{"compound": "(118)-oriented tetragonal Mn2Be2Zn2Ba2As2Te5 surface", "space_group": "I-4m2, tetragonal", "method": "r²SCAN+rVV10", "γ_surf [J m⁻²]": 0.72}
{"compound": "triclinic MoSnN", "space_group": "P-1, triclinic", "method": "r²SCAN+rVV10", "net magnetic moment μ [μB/atom]": 0.00}
{"compound": "monoclinic Mg3N2", "space_group": "C2/m, monoclinic", "method": "r2SCAN", "formation enthalpy [eV atom⁻¹]": -0.81, "experimental value": "Mg3N2 (Ia-3): formation enthalpy -461.2 kJ/mol (298 K)"}
{"compound": "Al2SnO5", "space_group": "Pnnm", "method": "r²SCAN+rVV10", "net magnetic moment μ [μB/atom]": 0.00}